Computed values

PBEsol run on PtTe in Fm-3m finished: N(E) within ~0.2 eV of E_F = 0.529 states/eV per atom, average band velocity magnitude at E_F = 11.33 10⁵ m/s
PBE run on FeCoBaAs2 in I-4m2, no. 119 finished: N(E) within ~0.2 eV of E_F = 0.566 states/eV per atom